First-principles data

Compound; Space group; System; Method; Remark; Total energy minus that of the Cm configuration in which 57% of pairs are unlike [meV atom⁻¹]
AlGaN3Y; Cm, no. 8; Cm order with 29% unlike pairs; r2SCAN0; doubtful: it includes the strain energy of another functional's geometry; -0.503